* MoTi3N4 [C2/m, no. 12]: r²SCAN volume 9.7 Å³/atom